Calculated properties

Task: estimate the r2SCAN on HSE06 geometries result for Pt on Si's site next to S on Si's site in diamond cubic Si in Fd-3m (charge +1, spin 1/2, about C1 symmetry, nucleus: Si with 4 Si at 2.35 to 2.36 Å, 5.94 Å from the atom with the most spin).
Answer: net spin on the atom (in its Voronoi cell) 0.035 electrons

Q: What does r2SCAN+rVV10 give for a Mo atom (in Cl2MoO2; bonded to 2 O and 2 Cl, and to Cl of the surface) of reacted MoO2Cl2 (turned into Cl3MoO2 (with Cl from the slab, on Si)) on Si0.5Ge0.5(100)-(2×1), with one Cl on each dimer atom (coverage 0.82 per nm²) (remark: one random arrangement of the alloy; other products may be lower)?
A: The shortest bond length Mo-O is 1.65 Å, the longest bond length Mo-O is 1.89 Å, the shortest bond length Mo-Cl is 2.26 Å, the longest bond length Mo-Cl is 2.29 Å, the bond length Mo-Cl (to the surface) is 2.36 Å and the height above the adsorbate-free surface's top heavy atom is 1.0 Å.

Task: estimate the r2SCAN+rVV10 result for the reaction O-H* + GeF4 → O-GeF3* + HF (first ligand exchange) on hydroxylated α-Al2O3(0001), with 15.3 bridging OH per nm² (1.37 nm² cell) (remark: this method missed its lab check on barriers; the path ends above the lowest product, and the step's own rise may be far lower).
Answer: overall barrier (largest rise from any state to a later one, desorption included) 1.21 eV

Q: What does DD-PBE0 on HSE06 geometries give for a Hg dopant on a Ti site (Hg(Ti)) in rutile TiO2 in P42/mnm (charge -1, spin 1/2, about Ci symmetry, nucleus: Hg with 6 O at 2.11 to 2.31 Å, part of the defect and with the most spin) (remark: this charge is never the stable one; the isotropic part lacks core polarization)?
A: The isotropic ¹⁹⁹Hg hyperfine coupling a is -1086 MHz and the axial ¹⁹⁹Hg hyperfine coupling b (A∥ = a + 2b) is -125 MHz.

Task: estimate the LAK on r2SCAN geometries result for a Zn atom (neighbours O at 1.96, 2.00, 2.01 and 2.06 Å; nearest metal In at 3.00 Å; 5.05 Å from the defect) at an O vacancy holding one H (charge 0; as H on metal; the missing O was bonded to 2 In and 1 Ga; nearest metals Ga at 1.9 Å, In at 2.3 Å, In at 2.4 Å, In at 2.9 Å and Ga at 3.2 Å) in low-density amorphous structure of InGaZnO4 at 5.24 grams per cubic centimetre (remark: a learned potential made the glass; this form is never the stable one in HSE06).
Answer: net s spin on the atom (in its PAW sphere) 0.006 electrons, net p spin on the atom (in its PAW sphere) 0.005 electrons and net d spin on the atom (in its PAW sphere) 0.002 electrons

Q: What does hybrid DFT (HSE06) give for diffusion of the Se(As)-V(As) complex in GaAs (path: the lowest for long-range travel, charge -2) (remark: a rival form or path lies close; the same calculation in r2SCAN missed its lab check)?
A: The lowest principal value of the saddle's elastic dipole less the ground state's orientation average (positive if it expands the crystal) is -21.5 eV, the middle principal value of the saddle's elastic dipole less the ground state's orientation average (positive if it expands the crystal) is 0.7 eV and the highest principal value of the saddle's elastic dipole less the ground state's orientation average (positive if it expands the crystal) is 5.9 eV.

Task: estimate the TASK on r2SCAN geometries result for cerium-doped α-Ga2O3 (R-3c), 3.12% Ga-site substitution, 1.3×10²¹ cm⁻³ (periodic dopants in the neutral charge state, lattice vectors of the r2SCAN-relaxed undoped host, spin-orbit effects omitted) (remark: not checked against measurements; dopant states pin the Fermi level, so the carrier count is an estimate).
Answer: mean energy of the lowest majority-spin Ce f level in the conduction band (above the valence band edge) 5.04 eV, bottom of the lowest majority-spin Ce f level in the conduction band (above the valence band edge) 5.03 eV, top of the lowest majority-spin Ce f level in the conduction band (above the valence band edge) 5.04 eV, filling of the lowest majority-spin Ce f level in the conduction band 93 % and share on Ce of the lowest majority-spin Ce f level in the conduction band 98 %

Task: estimate the r2SCAN molecular dynamics result for one impact of a neutral 15 eV Ar atom on initially bare Cu(111), after adding 9.1 Cl per nm² (incident along the normal, on a line that passes 0.84 Å from Cl 1.6 Å above the top and 0.17 Å from Cu 0.4 Å below the top, slab at 0 K) (remark: not checked against measurements; the total energy wasn't well conserved; one trajectory, not a mean).
Answer: kinetic energy of the reflected Ar 1.39 eV and share of its energy that the reflected Ar keeps 9.3 %

Task: estimate the PBE0-D3(BJ)/SMD//B3LYP-D4 result for H3O⁺-assisted cleavage of the Si–N bond by HF in water for the SiF3-NHBH2 cluster model of SiBN (3 more waters included explicitly, 1 mol dm⁻³ etchant with its components already associated, proceeds associatively) (remark: this method missed its lab check; ωB97M-V's Si-N barriers are far below those from measured etch rates).
Answer: Gibbs energy barrier at 25 °C (largest rise from the reactants or any minimum reached first) 59.8 kJ/mol and log10 of the Eyring rate per bond in s⁻¹ (25 °C, 1 mol/L of preassociated etchant) 2.3

Q: What does r2SCAN+rVV10 give for the band of the rock of CH3 bonded to Si (mixed with the antisymmetric Si-C stretch of CH3 bonded to Si; the 3rd highest in wavenumber of 3 such; 3 modes per cell) at the reacting site after the step SiMe3(NMe2) → SiMe3* + NMe2* on O/Mo(110) (2×1), 0.5 ML in threefold hollow sites (cell area 1.1 nm²) (remark: such values missed their lab check in r2SCAN+rVV10; the product may have lower forms)?
A: The harmonic wavenumber of the band's lowest mode is 666 cm-1 and the harmonic wavenumber of the band's highest mode is 687 cm-1.

Q: What does hybrid DFT (HSE06) give for F-decorated Ge dangling bond with three Ge back-bonds near the nitrided GeO2/Ge(001) interface (in the germanium, 0.9 Å away from interface 2) (remark: one site in one model; the site was built around H, so may be tight; a lower structure may be missing; the defect moves or rebonds away from this site; not checked against measurements)?
A: The binding energy (positive if bound) relative to a free F atom (charge -1 before and after) is 1.53 eV.

Task: estimate the DFT (PBEsol) result for randomly distributed substitutional Sn on Si sites in CoSi2 in Fm-3m (9% of Si sites, equivalent to 5.8 per 100 total lattice sites).
Answer: density 5.54 g/cm³ and volume change from the perfect crystal with as many sites (uncertain by 0.5 points or more) 4.6 %

Q: What does binary-encounter-Bethe (BEB) theory on G0W0 levels//ωB97X-D3(BJ) give for gaseous LaH(OMe)2 (name: hydridodimethoxolanthanum) (remark: not checked against measurements)?
A: The total electron-impact ionization cross section at 70 eV is 16.9 Å², the total electron-impact ionization cross section at 100 eV is 16.4 Å², the total electron-impact ionization cross section at 200 eV is 13.1 Å², the total electron-impact ionization cross section at 500 eV is 7.70 Å² and the total electron-impact ionization cross section at 1000 eV is 4.67 Å².

Task: estimate the DFT (r2SCAN) result for an O atom (bonded to 3 In; 3.69 Å from the defect) at interstitial H (charge -1; as H on metal; nearest metals In at 1.8 Å, In at 2.7 Å, Zn at 2.9 Å, In at 2.9 Å and Zn at 3.5 Å) in amorphous In-Zn oxide (In:Zn = 1:1) (remark: not checked against measurements; a learned potential made the glass; the structure isn't a minimum in HSE06; usually not the lowest form at this charge; without the cell's charged background, about 0.2 eV higher per unit of positive charge; with the core hole its sign may differ).
Answer: initial-state O 1s binding-energy shift (relative to its element's mean in the defect-free film) -0.08 eV and initial-state O 1s binding-energy shift (relative to the same atom without the defect) 0.04 eV

Task: estimate the hybrid DFT (HSE06) result for a K dopant on a Mg site (K(Mg)) in ordered Mg0.25Zn0.75Se in P-43m (alloy with ordered site occupancies) (remark: the host's gap may be too narrow; not checked against measurements).
Answer: transition level above valence band (+1/-1) 0.64 eV and transition level below conduction band (+1/-1) 1.99 eV

Q: What does ωB97M-V//ωB97X-D3(BJ) give for gaseous VCl3(NHtBu)⁺ (singlet, cation of: (tert-butylamido)trichlorovanadium) (remark: the ion is at best metastable)?
A: The electronic energy of the triplet relative to the singlet is 0.55 eV.

Task: estimate the DD-RSH-CAM result for a Ca dopant on a Zr site (Ca(Zr)) in ordered Hf0.5Zr0.5O2 in P-1 (alloy with ordered site occupancies).
Answer: distance from the Ca atom to its nearest neighbour, O (charge -2) 2.20 Å and displacement of the Ca atom from the lattice site (charge -2) 0.06 Å

Q: What does r2SCAN+rVV10 give for Sc single atom + V_S(top) in free-standing 1T-PtS2 monolayer (at the saddle point for penetration through the sheet)?
A: The deformation energy of the sheet is 4.24 eV.

Task: estimate the r2SCAN-D4/SMD//B3LYP-D4 result for the aqueous cleavage of the Si-Ge bond of Si(OH)3-GeH3 (a cluster model of SiGe) by acid hydrolysis with H3O⁺ (3 further explicit waters, etchant at 1 mol/L, associative path) (remark: this method missed its lab check; the change with temperature is unreliable; probably too high, as the hydronium must stay beside the bond; ωB97M-V's barriers for Ge and SiGe are far above those from measured etch rates).
Answer: log10 of the Eyring rate per bond in s⁻¹ (80 °C, 1 mol/L of etchant) -6.2 and log10 of the Eyring rate per bond in s⁻¹ (160 °C, 1 mol/L of etchant) -4.7

Task: estimate the r2SCAN molecular dynamics result for the recoil ejection of GeCl from the surface of Cl-passivated 2×1 Ge(100) surface with each dimer atom capped by a single Cl (kick 50° from the outward normal at a random open azimuth to GeCl as a whole, 3 Ge-Ge bonds to the surface, Ge 2.03 Å below the highest atom, 1.28 nm² cell at 0 K, one trajectory at 10.4 eV recoil).
Answer: greatest force pulling the GeCl back 1.94 eV/Å, rise of the GeCl at the greatest force 0.760 Å, angle of its flight from the normal (as the GeCl comes clear) 67 degrees, kinetic energy of its lateral motion (as the GeCl comes clear) 3.19 eV, kinetic energy of its rotation and vibration (as the GeCl comes clear) 0.07 eV and kinetic energy of the slab (as the GeCl comes clear) 0.80 eV

Q: What does DFT (r2SCAN) give for Bi diffusion via vacancies in Mo2C in Pbcn (substituting for Mo, with an Mo vacancy partner, cell setting a < c < b)?
A: The Bader charge of Bi (in the lowest state) is 0.14 e, the magnetic moment of Bi (in the lowest state) is 0 μB, the relaxation volume (in the lowest state) is 3.1 Å³, the shortest Bi-Mo distance (in the lowest state) is 2.70 Å and the shortest Bi-C distance (in the lowest state) is 2.76 Å.

Task: estimate the ωB97M-V/SMD//B3LYP-D4 result for Ga–N bond cleavage in GaF2(H2O)-NHGa(OH)2(H2O) (a cluster model of GaN) by HF2⁻ in aqueous solution (3 additional explicit H₂O, etchant at 1 mol L⁻¹, path starting with binding of the new group at the metal center) (remark: this method missed its lab check; no saddle was found, so a constrained structure stands in for it; includes the metal's uptake of water; the metal may hold too few waters; forms with a further bridge, which can be much lower, were left out).
Answer: Gibbs energy of the third transition state relative to the separated reactants (Ga-N breaks, 25 °C) 18.9 kJ/mol

Task: estimate the PBEsol with a finer k-mesh on r2SCAN+rVV10 geometries result for a parallel-plate capacitor of wurtzite-type Al0.86Sc0.14N(0001) with both Al(111) plates grounded (single-domain film of 8 cation layers, minority cations ordered in zigzag chains, sharp interfaces, fcc Al electrodes strained to the film lattice) (remark: the same calculation in r2SCAN+rVV10 missed its lab check; an electrode reconstructed; includes any change in the interface's bonding).
Answer: change in the electron barrier on polarization switching (pointing away from the electrode minus toward it) -0.22 eV

Q: What does hybrid DFT (HSE06) give for interstitial oxygen near the interface between amorphous HfO2 and the underlying amorphous In3GaZn2O8 (inside the amorphous HfO2 film, 5.1 Å off interface 1, +2 state bonded to 3 hafnium and 1 oxygen, -2 state bonded to 3 hafnium) (remark: one site in one model; the defect moves or rebonds away from this site; a charge may be bound only by the small cell; this method missed its lab check)?
A: The isotropic O-17 hyperfine coupling of the atom with the most spin (charge state +1) is -36.4 MHz.